compound; space group; case; theory; computed band gap Eg [eV]
CdZrSi2O7; C2, no. 5; -3% uniaxial strain along [100]; LDA; 3.7
KAlSTe; I2_12_12_1, no. 24; -; LDA; 2.7
SnSiAs2; I-42d, no. 122; -; PBEsol; 0.0
HBr3; P2_1/m, no. 11; -; ωB97X; 7.0